Calculated properties

| Compound | Symmetry | System | Functional | Remark | ΔH<sub>f</sub> [eV/atom] |
|---|---|---|---|---|---|
| PbSnBe<sub>2</sub>PAs<sub>3</sub> | #1 | - | WC | doubtful: it includes the strain energy of another functional's geometry | -0.10 |
| CuCoTi<sub>6</sub> | #139 | - | DFT (PBEsol) | - | -0.13 |
| Zr<sub>4</sub>C<sub>2</sub>SbS | #187 | - | DFT (r2SCAN) | - | -1.27 |
| IrCu<sub>2</sub>Br<sub>6</sub> | #148 | - | r2SCAN+D3(BJ) | - | -0.55 |
| CaMg6Zn6 | P6/mmm | - | optB88-vdW | doubtful: it includes the strain energy of another functional's geometry | -0.16 |
| NbTa<sub>3</sub>Li<sub>3</sub>CsS<sub>12</sub> | #148 | - | TM | doubtful: it includes the strain energy of another functional's geometry | -1.03 |
| Ag<sub>5</sub>Zr | #123 | - | OFR2 | doubtful: it includes the strain energy of another functional's geometry | 0.00 |
| Al<sub>2</sub>Ru<sub>3</sub>Ti | #65 | - | OFR2 | doubtful: it includes the strain energy of another functional's geometry | -0.73 |
| Pb<sub>4</sub>SnSe<sub>5</sub>S | #12 | - | DFT (r2SCAN) | - | -0.49 |
| CuC<sub>3</sub>NH<sub>4</sub>I | #2 | - | r2SCAN+D3(BJ) | - | -0.17 |
| Ca2Bi2TeSe3Br2 | Cm | - | r2SCAN+D3(BJ) | doubtful: it includes the strain energy of another functional's geometry | -1.35 |
| GaIn<sub>3</sub>ScN<sub>5</sub> | #160 | - | r2SCAN+rVV10 | - | -0.56 |
| Nb<sub>4</sub>TaGe<sub>3</sub> | #140 | - | hybrid DFT (HSE06) | doubtful: it includes the strain energy of another functional's geometry | -0.59 |
| Te<sub>2</sub>As<sub>2</sub>S | #2 | sheet, 1 monolayer | rVV10 | - | 0.06 |
| CsK5S6 | Amm2 | - | DFT (PBEsol) | - | -0.95 |
| Sc3CoAg2 | Cmmm | - | hybrid DFT (HSE06) | - | -0.20 |